compound & case & method & remark & result \\
\hline
the reaction SiH2Cl2* → SiHCl2* + H* on Co/Si-terminated CoSi(100) precovered with 2.6 acac per nm² & 1.56 nm² cell, acac: acetylacetonate & harmonic transition-state theory on optB88-vdW//rev-vdW-DF2 & the same calculation in rev-vdW-DF2 missed its lab check on clean surfaces' barriers & log10 of the backward rate constant in s⁻¹ (300 °C, per site at unit coverages) 3.4 \\
SiH$_2$I$_2$* → SiH$_2$I* + I*, Ni/Si-terminated NiSi(111), 1.9 Me-amd nm⁻² precoverage & 1.54 nm² cell, Me-amd: N,N'-dimethylacetamidinate & harmonic transition-state theory on optB88-vdW//rev-vdW-DF2 & the same calculation in rev-vdW-DF2 missed its lab check on clean surfaces' barriers; the layer rearranges into a higher form than its reference, and a lower one may exist; the saddle has no imaginary mode on a rigid slab; the search may have missed a lower arrangement of the layer; the barrier may be too low, as DFT didn't follow the whole path; may be too fast, as any rise to the separated fragments isn't counted & log10 of the backward rate constant in s⁻¹ (300 °C, per site at unit coverages) 0.9 \\
reaction Ru(cymene)* + O* → Ru(cyclo[C(CH(CH3)2)CHCHC(CH2)CHCH])* + OH* on Ru(0001) & cymene: p-cymene & harmonic transition-state theory on optB88-vdW//rev-vdW-DF2 & the same calculation in rev-vdW-DF2 missed its lab check on barriers; an adsorbate's ring lies on the surface, and has nearly left its metal; no saddle, and the path may rise further & log10 of the backward rate constant in s⁻¹ (300 °C, per site at unit coverages) 4.2 \\
the reaction Co(CH3C(CH2)CH3)(tmeda)Cl* → Co(tmeda)Cl* + CH3C(CH2)CH3* on Al/Co-terminated CoAl(110) & tmeda: tetramethylethylenediamine & harmonic transition-state theory on rev-vdW-DF2 & this method missed its lab check on barriers & log10 of the backward rate constant in s⁻¹ (300 °C, per site at unit coverages) -1.0 \\
the reaction RhCl(PF3)2* + B* → Rh(PF3)2* + BCl* on Rh(100) & - & harmonic transition-state theory on rev-vdW-DF2 & this method missed its lab check on barriers; a ligand is bound by another atom than usual; the barrier may be far too high, as the path may not begin at the reactant's lowest pose & log10 of the backward rate constant in s⁻¹ (300 °C, per site at unit coverages) 7.7 \\
SiH$_3$Cl* → SiH$_3$* + Cl* over Si-terminated tetragonal MoSi$_2$(112) in the presence of 4.0 N(CH$_3$)$_2$ per nm² & surface cell area 1.24 nm² & harmonic transition-state theory on optB88-vdW//rev-vdW-DF2 & the same calculation in rev-vdW-DF2 missed its lab check on clean surfaces' barriers; an adsorbed state may be short-lived; the barrier may be too low, as DFT didn't follow the whole path & log10 of the backward rate constant in s⁻¹ (300 °C, per site at unit coverages) -4.3 \\
the reaction Co(CO)3* → Co(CO)2* + CO* on Si-terminated CoSi2(111) precovered with 2.7 Co per nm² & 1.12 nm² cell & harmonic transition-state theory on RPBE//rev-vdW-DF2 & the program warned about an electronic state & log10 of the backward rate constant in s⁻¹ (300 °C, per site at unit coverages) 9.0 \\
Ni(NO)(a) → Ni(a) + NO(a) on the Ni$_2$Al$_3$(10-11) surface terminated by Al & - & harmonic transition-state theory on r²SCAN+rVV10//rev-vdW-DF2 & the same calculation in rev-vdW-DF2 missed its lab check on barriers & log10 of the backward rate constant in s⁻¹ (300 °C, per site at unit coverages) 1.2 \\
Hf(NH$_3$)Br$_3$* → HfBr$_3$* + NH$_3$* on Hf/N-terminated HfN(100) & - & harmonic transition-state theory on optB88-vdW//rev-vdW-DF2 & the same calculation in rev-vdW-DF2 missed its lab check on barriers; a lower minimum than the products' lies just after the saddle & log10 of the backward rate constant in s⁻¹ (300 °C, per site at unit coverages) 7.2 \\
chlorine transfer to the surface (SiH$_3$Cl* → SiH$_3$* + Cl*) on Si-terminated NbSi$_2$(10-12) with an initial Si adatom density of 13.7 nm⁻² & surface cell area 1.53 nm² & harmonic transition-state theory on r²SCAN+rVV10//rev-vdW-DF2 & the same calculation in rev-vdW-DF2 missed its lab check on clean surfaces' barriers; the surface itself rearranges; the layer has a lower arrangement that the search missed & log10 of the backward rate constant in s⁻¹ (300 °C, per site at unit coverages) -3.3 \\
dissociation SiH$_2$I$_2$* → SiH$_2$I* + I* on the Ni-terminated δ-Ni$_2$Si(100) surface (axis setting b < a < c) precovered with 22.9 Ni atoms per nm² & surface cell area 1.05 nm² & harmonic transition-state theory on RPBE//rev-vdW-DF2 & an adsorbed state may be short-lived; the saddle is mainly another motion than the bond's breaking; further bonds break past the saddle & log10 of the backward rate constant in s⁻¹ (300 °C, per site at unit coverages) -8.2 \\
reaction Al(N(CH3)2)2(Cp)* → Al(N(CH3)2)2* + (Cp)* on Al/Cu-terminated η2-CuAl(001) (axes b < c < a) & - & harmonic transition-state theory on r²SCAN+rVV10//rev-vdW-DF2 & the same calculation in rev-vdW-DF2 missed its lab check on barriers; the barrier may be too low, as DFT didn't follow the whole path & log10 of the backward rate constant in s⁻¹ (300 °C, per site at unit coverages) 3.0; log10 of the reaction probability per collision from the gas (300 °C) 0.0 \\
SiBr$_3$N(CH$_3$)$_2$* → N(CH$_3$)$_2$* + SiBr$_3$* on the Si-terminated ZrSi$_2$(021) surface (c < a < b) & - & harmonic transition-state theory on RPBE//rev-vdW-DF2 & only an estimate, as no saddle converged & log10 of the backward rate constant in s⁻¹ (300 °C, per site at unit coverages) -8.6; log10 of the reaction probability per collision from the gas (300 °C) -22.7 \\
Al(CH$_3$)$_3$* ⟶ Al(CH$_3$)$_2$* + CH$_3$* on Al/Ni-terminated NiAl(110) with a Cp areal density of 3.7 per nm² & surface cell area 1.64 nm² & harmonic transition-state theory on optB88-vdW//rev-vdW-DF2 & the same calculation in rev-vdW-DF2 missed its lab check on clean surfaces' barriers; an adsorbed state may be short-lived; the barrier may be too high, as the path starts above the reactants' lowest state; the saddle has no imaginary mode on a rigid slab; the saddle is mainly another motion than the bond's breaking & log10 of the backward rate constant in s⁻¹ (300 °C, per site at unit coverages) 3.6 \\
elementary step Al(C$_2$H$_5$)$_2$(ads) + CuI(ads) → Al(C$_2$H$_5$)$_2$I(ads) + Cu(ads) on θ-CuAl$_2$(101) (Al/Cu termination) & - & harmonic transition-state theory on r²SCAN+rVV10//rev-vdW-DF2 & the same calculation in rev-vdW-DF2 missed its lab check on barriers; a bond is so stretched that an adsorbate may be little more than its pieces & log10 of the backward rate constant in s⁻¹ (300 °C, per site at unit coverages) 8.9 \\
SiH$_4$* → SiH$_3$* + H* on Mo(321) already carrying 10.8 × 10¹⁴ F adatoms/cm² & surface cell area 1.11 nm² & harmonic transition-state theory on r²SCAN+rVV10//rev-vdW-DF2 & the same calculation in rev-vdW-DF2 missed its lab check on clean surfaces' barriers; the layer rearranges into a higher form than its reference, and a lower one may exist; the saddle has no imaginary mode on a rigid slab & log10 of the backward rate constant in s⁻¹ (300 °C, per site at unit coverages) 7.9 \\